Computed values

When K3Sr2US6 in C2/m is calculated with r2SCAN+rVV10, the occupied S 3p band center relative to the valence band maximum is -1.63 eV.

When KInGe2Cl8 in P-1 is calculated with r2SCAN+rVV10, the occupied Ge 4s band center relative to the valence band maximum is -5.04 eV, the Ge 4p orbital occupancy per atom is 1.6, the Cl 3p orbital occupancy per atom is 5.4 and the occupied Cl 3p band center relative to the valence band maximum is -1.90 eV.

We ran r2SCAN+rVV10 on Cs4GeTe6 in P21/c and found that its occupied Te 5s band center relative to the valence band maximum is -10.30 eV, its Te 5p orbital occupancy per atom is 4.6 and its occupied Te 5p band center relative to the valence band maximum is -1.65 eV.

We ran r2SCAN+U+rVV10 on rhombohedral MnIn2SnCl6 in R-3, rhombohedral and found that its occupied Sn 5s band center relative to the valence band maximum is -4.73 eV, its Sn 5p orbital occupancy per atom is 1.3, its Cl 3p orbital occupancy per atom is 5.5 and its occupied Cl 3p band center relative to the valence band maximum is -2.91 eV.

We ran r2SCAN+U+rVV10 on rhombohedral CsLaCo2Br8 in R-3, rhombohedral and found that its occupied Co 3d band center relative to the valence band maximum is -3.45 eV, its Br 4p orbital occupancy per atom is 5.5 and its occupied Br 4p band center relative to the valence band maximum is -1.85 eV.

We ran r2SCAN+rVV10 on tetragonal Ag2MgSnTe4 in I-4, tetragonal and found that its occupied Te 5s band center relative to the valence band maximum is -11.16 eV, its Te 5p orbital occupancy per atom is 4.7 and its occupied Te 5p band center relative to the valence band maximum is -2.49 eV.

We ran r2SCAN+rVV10 on triclinic C20H36Sn2 in P-1, triclinic and found that its occupied H 1s band center relative to the valence band maximum is -5.94 eV.

We ran r2SCAN+rVV10 on NpTe2Br2 in C2/m and found that its occupied Te 5p band center relative to the valence band maximum is -2.28 eV, its Br 4p orbital occupancy per atom is 5.3 and its occupied Br 4p band center relative to the valence band maximum is -2.95 eV.

We ran r2SCAN+rVV10 on rhombohedral ZnInAsSe in R3m, rhombohedral and found that its occupied As 4s band center relative to the valence band maximum is -10.55 eV, its As 4p orbital occupancy per atom is 4.0, its occupied As 4p band center relative to the valence band maximum is -2.45 eV, its Se 4p orbital occupancy per atom is 5.0 and its occupied Se 4p band center relative to the valence band maximum is -3.18 eV.

When orthorhombic Al3Te3I in Pnma, orthorhombic is calculated with r2SCAN+rVV10, the occupied I 5p band center relative to the valence band maximum is -1.85 eV.

When orthorhombic Sr3GaAs3 in Cmce, orthorhombic is calculated with r2SCAN+rVV10, the occupied As 4p band center relative to the valence band maximum is -1.55 eV.

When trigonal ZnIn2Se4 in P3m1, trigonal is calculated with r2SCAN+rVV10, the occupied Se 4p band center relative to the valence band maximum is -2.86 eV.

When trigonal CaPbZnCl6 in P-31c, trigonal is calculated with r2SCAN+rVV10, the occupied Cl 3p band center relative to the valence band maximum is -1.77 eV.

When orthorhombic TlCdCl3 in Pnma, orthorhombic is calculated with r2SCAN+rVV10, the occupied Cl 3p band center relative to the valence band maximum is -2.18 eV.

When FeIn2S4 in Fd-3m is calculated with r2SCAN, the occupied S 3p band center relative to the valence band maximum is -3.57 eV.

We ran r2SCAN+U on trigonal Cs3Li2PuBr8 in P-3m1, trigonal and found that its occupied Br 4p band center relative to the valence band maximum is -1.76 eV.